Computed values

formula & system & functional & remark & defect formation energy at the electrode Fermi level, referenced to O$_{2}$ molecules [eV] & ΔE for O scavenging from this site into an inner N site of the electrode, displaced N towards or into the interface (negative if favourable) [eV] & gettering energy of this site's O at pre-existing N vacancies in the electrode (negative = favorable) [eV] & energy to move O from this site to the nearer interface (negative if favorable) [eV] \\
\hline
an O vacancy in a stack of monoclinic HfO2(010) between TiN(001) electrodes & 4.4 Å from the electrode's outer plane at interface 2, in the monoclinic HfO2, at a site bonded to 4 Hf, 9.4×10¹³ per cm² & LAK & one site in one model; not checked against measurements & 6.14 & 6.40 & 1.70 & 0.62 \\